According to r²SCAN+rVV10, I18MgPb8Tb18 in P-3m1, No. 164 has an enthalpy of formation of -1.19 eV/atom.
According to r2SCAN meta-GGA, the (0001) surface of Sc2MgMn2Ni2Cu2Sb5 in R3m has a ΔE_ads of undissociated NH3 at the r²SCAN level of -0.92 eV.
According to r2SCAN meta-GGA, HgW2Se2S2 in Pm has a magnetic moment of 0.00 μ_B/atom.
At the r2SCAN meta-GGA level, the NOP(100) surface in I212121, No. 24 shows a surface energy per unit area of 1.26 J m-2.
According to r²SCAN+rVV10, against HSE06's band edges, a hydrogen interstitial defect in CsPd2S3 in R-3m, No. 166 has a depth of the donor charge transition level from the CBM of 0.89 eV, an acceptor level position above E_v of 1.69 eV, an ionization energy of the deepest defect level, measured from the nearer band edge of 0.89 eV and a H⁺ interstitial formation energy at the valence band edge of 0.12 eV.
According to r²SCAN+U ΔSCF, scaled to measurement, AlGa3Li4N8Sr4 in P1, No. 1 has an estimated lowest 4f→5d absorption energy of Ce³⁺ of 2.07 eV.
According to r²SCAN+rVV10, the BiLaSr4Te4(001) surface in I4/m, No. 87 has a surface energy per unit area of 0.47 J m-2.
According to r2SCAN meta-GGA, Hf3InPd6 in P4/mmm, No. 123 has a computed band gap of 0.00 eV.
At the r²SCAN+rVV10 level, In2Se3 in P-3m1, No. 164 shows a magnetic moment of 0.00 μ_B/atom.
According to r2SCAN meta-GGA, Ca15PoS14 in Immm, No. 71 has an enthalpy of formation of -2.38 eV/atom.
According to r2SCAN meta-GGA, Ni15OsIr2Zn2 in R-3m has an enthalpy of formation of -0.02 eV/atom.
At the TASK level, O6Pb3Ti in Cmc21, No. 36 shows a computed band gap of 1.72 eV.